First-principles data

MnIr₂ (C2/m, monoclinic) / r²SCAN (remark: not the ground state; doubtful) / mean distance from the Mn site to its 12 nearest neighbours: 2.617 Å
Ag₄Au₅Pd (P2/m, monoclinic) / PET-OMat-S (machine-learned potential) / formation energy: -0.09 eV/atom
Fe₃Pt₁₂Al (P4/mmm, tetragonal) / PET-OMat-S (machine-learned potential) (remark: not the ground state) / lowest optical phonon at the zone centre (negative if imaginary): 43.51 cm⁻¹
tetragonal hafnium oxide / PBEsol (remark: doubtful) / hole mass (harmonic mean over directions): 1.371 m_e